DFT results

CdZnSnSb2Te (P3m1), temperature: 300, doping: 20; a constant relaxation time in r2SCAN; n-type Seebeck coefficient S (CRTA, n = 10²⁰ cm⁻³, T = 300 K): -67 μV K⁻¹; Seebeck coefficient at 300 K and a hole concentration of 10²⁰ cm⁻³ in the constant relaxation time approximation: 27 μV K⁻¹